crystal, system, theory, remark, result
bare Ru(0001), "reaction HfCp2Cl2 → Hf(C5H5)2Cl* + Cl* (HfCp2Cl2 = dichlorobis(cyclopentadienyl)hafnium) at a full inhibitor layer of (dimethylamino)trimethylsilane (bound by SiMe3(NMe2) → SiC5H14N* + ½ H2; 1.9 per nm²), less one molecule per cell,, 1.57 nm² cell", optB88-vdW//r²SCAN+rVV10, not checked against measurements, adsorbed-product state energy with respect to the isolated reactants -1.55 eV
surface reaction CH2C(O)O(ads) + O(ads) → CHC(O)O(ads) + OH(ads) on Mo(321), -, rev-vdW-DF2, not checked against measurements, "surface reaction energy ΔE, each adsorbate in its own cell 0.35 eV"